Simulation summary

Compound & Space group & Case & Theory & Remark & Result \\
\hline
Ba$_{2}$SrSn$_{2}$Sb$_{4}$ & #12 & - & HSE06 hybrid DFT & - & average DOS within approximately ±0.4 eV of the Fermi level 0.201 states/eV per atom \\
SrHN & #63 & (001) face, 13.6 Å film & r2SCAN meta-GGA & - & valence band maximum below the vacuum level 2.69 eV \\
Cs$_{2}$KNaAu$_{2}$As$_{2}$ & #6 & - & HSE06 hybrid DFT & - & formation energy from the elements -0.50 eV atom⁻¹ \\
ordered In$_{0.625}$Ga$_{0.375}$P & #160 & substitutional Al on the Ga site (site 1 of 3), 11.1% Al & DFT (PBEsol) & - & calculated largest spacing between adjacent energy levels near the Fermi level 0.627 eV; calculated electronic gap between occupied and empty levels 0.627 eV \\
Ta$_{2}$WB$_{2}$ & #127 & - & DFT (PBEsol) & - & lowest optical phonon frequency at Γ (imaginary shown as negative) 136.1 cm-1 \\
I & #63 & neutral I interstitial, 32-atom cell, from the pure elements & r²SCAN+D3(BJ) & doubtful & E$_{form}$ 1.53 eV \\
BiSb$_{3}$SeTe$_{5}$ & #44 & - & OFR2 & - & calculated VBM–CBM gap 0.00 eV \\
CaPt4Si2 & P42/mnm & neutral Si interstitial, 28-atom cell, from the pure elements & OFR2 & doubtful: it includes the strain energy of another functional's geometry & E$_{form}$ 1.62 eV \\
ordered MoSe$_{1.5}$Te$_{0.5}$ & #2 & - & HSE06+D3(BJ) & - & average DOS within approximately ±0.4 eV of the Fermi level 0.183 states/eV per atom \\
HfSnPtSe$_{6}$ & #8 & two-dimensional crystal, 1 layer & DFT-LDA & doubtful: it includes the strain energy of another functional's geometry & formation energy from the elements -0.60 eV atom⁻¹ \\
Sr$_{4}$Mg$_{5}$La & #123 & - & PET-OMat-S (machine-learned potential) & - & formation energy from the elements -0.06 eV atom⁻¹ \\
21R-SiC & - & substitutional Cd on the Si site (site 3 of 7), 4.76% Cd & r2SCAN meta-GGA & - & lattice parameter a 3.101 angstrom; cell length c 53.34 angstrom; doped-site bond distance d$_{avg}$, averaged over the 4 nearest neighbours 2.182 angstrom; relative change in mean atomic volume 2.409 % \\
RuPt$_{4}$Pd$_{3}$ & #139 & (100) face, 9.7 Å film & DFT (PBEsol) & - & workfunction 5.42 eV \\
Ba$_{2}$Nb$_{2}$O$_{7}$ & #4 & - & HSE06 hybrid DFT & - & calculated largest spacing between adjacent energy levels near the Fermi level 4.434 eV; calculated electronic gap between occupied and empty levels 4.434 eV \\
orthorhombic TlO$_{4}$Cl & - & (001) face, 3.7 Å film & TASK & - & calculated minimum direct energy gap 6.202 eV \\
CuSnSb & #216 & - & r2SCAN meta-GGA & - & lattice parameter a 6.515 angstrom \\
Ru2IrSi3 & P4/mmm & (110) surface, 10.4 Å film & HSE06 hybrid DFT & - & workfunction 4.85 eV \\
Y$_{6}$GaAs$_{2}$ & - & thin film exposing the (10$\bar{1}$0) face, about 14 Å thick (on the ordered crystal's own axes), with Lu for the outermost Y & DFT (PBEsol) & - & average nearest-neighbor distance ⟨d$_{NN}$⟩ 2.909 angstrom; vertical height h between the lowest and highest atoms 11.62 angstrom; substituent–host nearest-neighbor distance in the film 2.833 angstrom \\
SrMg5P4 & P-3m1 & - & DFT (PBEsol) & - & Debye temperature from elastic wave velocities 432.7 K \\
ordered W$_{0.5}$Mo$_{0.5}$ & #38 & neutral Mo-site vacancy (site 1 of 3), 36-atom cell, Mo-rich & WC & doubtful: it includes the strain energy of another functional's geometry & E$_{form}$ 3.53 eV \\
Co$_{5}$Pt$_{2}$ & #12 & (001) face, 11.4 Å film & N12 & - & average DOS within approximately ±0.2 eV of the Fermi level 1.195 states/eV per atom; near-E$_{F}$ spin polarization -73.56 %; largest local spin magnetic moment μ$_{spin}$ 1.853 μB \\
GeO$_{2}$ & #62 & substitutional Ga on the Ge site, 1 in 8 & r2SCAN meta-GGA & - & substitution energy E$_{sub}$ 1.84 eV \\
Ru2Co & P-6m2 & (11-20) surface, 5.3 Å film & r²SCAN+rVV10 & doubtful & workfunction 4.49 eV \\
PdAuCu3 & C2/c & - & r2SCAN meta-GGA & - & formation energy from the elements -0.11 eV atom⁻¹ \\